DFT results

Within r²SCAN, an O atom (bonded to 4 Zn; 3.94 Å from the defect) at an O vacancy (charge 0; the missing O was bonded to 3 In and 1 Zn; nearest metals In at 1.8 Å, In at 2.0 Å, Zn at 2.5 Å, In at 2.7 Å and In at 3.5 Å) in amorphous indium zinc oxide with an atomic In:Zn ratio of 1:3 (remark: not checked against measurements; a learned potential made the glass; it may ionize in a larger cell; with the core hole its sign may differ) is found to have an initial-state O 1s core-level binding energy shift relative to the O average in the defect-free film of 0.09 eV and an initial-state O 1s core-level binding energy shift relative to the same atom in the defect-free structure of 0.34 eV.